| compound | case | theory | remark | C 1s binding energy (referenced to the vacuum level of the adsorbate-free surface, calibrated to one measured line) [eV] |
|---|---|---|---|---|
| hydroxylated monoclinic HfO2(-111), with 2.3 terminal OH and 2.3 bridging OH per nm² | C atom (bonded to 2 H, C and Ru) of intact adsorbed (2,4-dimethylpentadienyl)(ethylcyclopentadienyl)ruthenium, coverage 0.76 per nm² | r²SCAN ΔSCF on r²SCAN+rVV10 geometries | its lab check passed, but had no case like this | 288.90 |